## Al2InGaN3As (Amm2)
r2SCAN+rVV10 results
remark: doubtful: it includes the strain energy of another functional's geometry
ΔE_mix vs. Amm2 In₃GaN₃As and Amm2 Al₃GaN₃As: -74.92 meV/atom